Calculated properties

1. calcium gadolinium yttrium nitride (CaGd3Y4N8) (space group #139), transition: Curie: r2SCAN meta-GGA magnetic disordering energy 33 meV per spin, local magnetic moment ratio m_disordered/m_ordered 100 %, pressure change on spin disordering 0.2 GPa
2. (10-14)-oriented LiNbO3-type magnesium metastannate surface: r2SCAN meta-GGA (remark: may be polar) surface energy σ 2.0 J/m²
3. ordered Ca2Ge0.5Si0.5 (space group #26): HSE06 hybrid DFT calculated band gap E_g 0.7 eV
4. MgTiTeO6 (space group #150): r2SCAN meta-GGA enthalpy of formation -2.3 eV atom⁻¹